Mn1 Se1 Te4 Zn4 [No. 82]
functional: r2SCAN+rVV10
ΔE to next VB (same spin): 0.00 eV